tetragonal NbNiSi2 [P4/nmm] by DFT-PBEsol => formation energy per atom -0.66 eV per atom
orthorhombic CaAgGe2 (001) surface [Pnma], film 11.1 angstroms in thickness by DFT (LDA) => mean density of states in a window of roughly ±0.2 eV centred on E_F 0.300 states/eV per atom
Cu2CdSiS4 [Pmn21], Fe substituting for Cu, 1 in 8 by DFT (LDA) (remark: doubtful: it includes the strain energy of another functional's geometry) => substitution energy 1.37 eV
tetragonal TiPd7 (100) surface [I4/mmm], film 9.7 angstroms in thickness by DFT-PBEsol => calculated band gap 0.00 eV
Na6OTe2 [P-3m1], (10-10) surface, 11.8 Å film by hybrid DFT (HSE06) => nearest-neighbor distance averaged over all atoms 2.481 Å, film thickness measured between the outermost atomic centers 9.782 Å, shortest interatomic distance d_min 2.216 Å
tetragonal La3Si2N3O4 [I-4m2], neutral interstitial Cu, 60-site supercell, all Δμ = 0 relative to the elemental phases by DFT (r2SCAN) => formation energy E_f 5.42 eV
orthorhombic CaYZn4 [Immm], neutral interstitial Y, supercell of 24 atoms by DFT (r2SCAN) => largest atomic shift in the host crystal 0.695 Å
rhombohedral Au2CuZn4 (0001) surface [R-3m], film 13.6 angstroms in thickness by OFR2 (remark: doubtful: it includes the strain energy of another functional's geometry) => surface energy 0.89 J/m²